Calculated properties

- an O vacancy holding two H in amorphous InGaZnO4 of low density (4.75 g/cm³): HSE06 hybrid DFT (remark: a learned potential made the glass; not checked against measurements) standard deviation over sites of the reaction energy per H of filling the vacancy from H2 gas (charge 0 when empty and 0 when filled, Fermi level at the conduction band minimum) 0.22 eV, standard deviation over sites of the reaction energy per H of filling the vacancy from H2 gas (charge +2 when empty and 0 when filled, Fermi level at the conduction band minimum) 0.37 eV